Within GGA-PBEsol, AuCs2As (Cmcm) is found to have a v_t (polycrystal) of 0.980 km/s and a Debye temperature from elastic wave velocities of 99.99 K.
Within PET-MAD-S 1.6 (machine-learned potential), Ge3Sn3S4Se2 (C2/m) is found to have an enthalpy of formation of -0.28 eV atom⁻¹.
Within GGA-PBEsol, GaAgTi (P63/mmc) is found to have a volume of 15.9 Å^3/atom.
TaHgCu (P4/nmm) (on the lattice of TaAgCu) was studied in optB88-vdW, where its density of states N(E) averaged over approximately E_F ± 0.2 eV equals 0.515 states/eV per atom.
AuAgBa2Te2F2 (P-4m2) was studied in DD-RSH-CAM, where its computed E_g^dir equals 2.102 eV.
GaAg2Au2 (P4/mbm) (uniaxial [110] strain of -3%) was studied in MACE-MPA-0 (machine-learned potential), where its ΔE vs. the undeformed cell equals 3.739 meV per atom and its longitudinal stress in uniaxial tension (+) or compression (−) equals -2.069 GPa.
Within r2SCAN+D3(BJ), NaC9H7O7 (P-1) (uniaxial [001] strain of -1%) is found to have a lowest optical phonon frequency at Γ (imaginary shown as negative) of 56.49 cm-1, an average high-frequency dielectric constant of 2.681 and a mean long-wavelength refractive index of 1.637.
MgSiB4 (Immm) was studied in MACE-MPA-0 (machine-learned potential), where its volume equals 9.0 Å^3/atom.
SnLa4AsTe2 (P2/m) was studied in r²SCAN, where its volume equals 33.8 Å^3/atom.
Zn7Mn (R-3m) was studied in GGA-PBEsol, where its volume equals 13.5 Å^3/atom.
Nb3Ag (Pm-3n) was studied in GGA-PBEsol, where its Poisson's ratio (Hill) equals 0.355, its v_L (polycrystal) equals 5.292 km/s, its v_t (polycrystal) equals 2.508 km/s and its Debye temperature from elastic wave velocities equals 324.4 K.
Within PET-OMAD-S (machine-learned potential), Co8P8Te5Se3 (P1) (biaxially strained by -3% in the (001) plane) is found to have a volume of 15.0 Å^3/atom.
Within PET-MAD-S 1.6 (machine-learned potential), pyrite-type RuS2 (Pa-3) (remark: doubtful: it includes the strain energy of another functional's geometry) is found to have an enthalpy of formation of -0.72 eV atom⁻¹. Experiment gives it a formation enthalpy of -49.2 kcal/mol (298 K).
Mg2TeSO8 (P-4m2) was studied in r²SCAN, where its volume equals 22.7 Å^3/atom.
Within rVV10, BiLi7O6 (R3) (fixed Li7NbO6 cell) is found to have an average electron effective mass of 0.80 m_e.
Ni2PtRu3 (Pmma) was studied in GGA-PBEsol, where its volume equals 12.7 Å^3/atom.